Simulation summary

RPBE on r²SCAN geometries predicts that vacancy-assisted Mg migration in RuAl (Pm-3m) (occupying the Al lattice site, associated with a missing Al atom) (remark: the same calculation in r2SCAN missed its lab check; a structure wasn't relaxed in its final electronic state; an upper bound; the vacancy wasn't relaxed in its final electronic state) has an activation energy of diffusion at a fixed vacancy concentration of 2.86 eV.
optB86b-vdW on r²SCAN geometries gives Co migration by the vacancy mechanism in TaSi2 (P6222) (on Si's site, paired with a vacancy of Si) (remark: the same calculation in r2SCAN missed its lab check) an activation energy of diffusion at a fixed vacancy concentration of 0.95 eV.